Q: What does PBEsol ΔSCF on r2SCAN+rVV10 geometries give for a surface Zr atom (bonded to 7 O; 1.6 Å below the adsorbate-free surface's top heavy atom) beside intact adsorbed acetone on hydroxylated (-111) face of monoclinic-phase ZrO₂ bearing 4.5 bridging OH groups per square nanometer (θ = 0.75 nm⁻²) (remark: its lab check passed, but had no case like this; its calibration, in a metal, may not carry over; a bond of the surface opens; less sure for a transition metal in a compound)?
A: The binding energy Eb of the zirconium 3d5/2 level with respect to the vacuum level of the surface without adsorbates (calibrated to one measured line) is 185.55 eV.